Computed values

Task: estimate the HSE06@PBE result for Hg3Zn2CdS3Se3 [P31m].
Answer: calculated min. direct gap 1.081 eV